LiLuPdSi (F-43m)
functional: DFT-r2SCAN
m$_{e}$*: 0.40 m0